r2SCAN+rVV10 gives tetragonal gold tin selenide AuSn5Se4 [I4/mmm] a formation enthalpy of -0.4 eV atom⁻¹. DFT-r2SCAN predicts that monoclinic RhPd8Zn2 intermetallic [C2/m] has a formation enthalpy of -0.2 eV atom⁻¹. DFT-r2SCAN predicts that cubic TiAgAuZn intermetallic [F-43m] has a formation enthalpy of -0.2 eV atom⁻¹. DFT-r2SCAN gives orthorhombic SiO2 [Pnnm] a formation enthalpy of -3.0 eV atom⁻¹. Experimentally, SiO2 (phase not stated) has a formation enthalpy of -910.7 kJ/mol (298 K).